Simulation summary

RPBE predicts that ZrO2 (space group P42/nmc) (tetragonal structure, in tension along [001], other stresses relaxed) has a true tensile stress (at 1% tensile strain) of 1.79 GPa and a true tensile stress (at 2.5% tensile strain) of 4.11 GPa.

rev-vdW-DF2 gives an ordered monolayer of the sulfonic acid C8H18O3S (R-SO3H → RSO3* + ½ H2, R = octyl) on (110) face of bare tungsten (surface density 4.72 molecules per nm², 1 in each cell) (remark: this kind of calculation missed its lab check) a monolayer thickness (from the uncoated surface's top atom to the molecules', not counting H) of 11.5 Å.